Computed values

With r2SCAN+rVV10 on rescaled rev-vdW-DF2 geometries, we obtain for the Si-terminated (112) slab of tetragonal WSi2 with Mo substituted at one Si site 0.5 Å below the surface (remark: the same calculation in rev-vdW-DF2 missed its lab check on pure metals) a substitutional formation energy E_form (Mo supplied by solid molybdenum, Si removed to solid silicon) of 1.51 eV and an E_seg (vs. equivalent site 4.4 Å deep, negative when this site is preferred) of -0.75 eV. Calculations on the F_Al defect 4.4 Å beneath the Al/Ir-terminated (110) surface of IrAl with rev-vdW-DF2 (remark: this method missed its lab check on pure metals) yield a F_Al defect formation energy with chemical potentials fixed by gas-phase HF minus ½ H2 for F and the elemental solid for Al of 5.72 eV. Calculations on Al in place of one Ti atom 1.3 Å below the Al-terminated γ-TiAl(110) surface (indexed on the four-atom unit cell) with rev-vdW-DF2 (remark: this method missed its lab check on pure metals) yield a substitutional formation energy E_form (Al supplied by solid aluminum, Ti removed to solid titanium) of -0.09 eV and an E_seg (vs. equivalent site 4.2 Å deep, negative when this site is preferred) of -0.19 eV. Calculations on a single Br_Si defect 5.3 Å beneath the Si-terminated ZrSi2(021) surface (axes c < a < b) with rev-vdW-DF2 (remark: this method missed its lab check on pure metals) yield a Br_Si defect formation energy with chemical potentials fixed by gas-phase HBr minus ½ H2 for Br and the elemental solid for Si of 1.62 eV.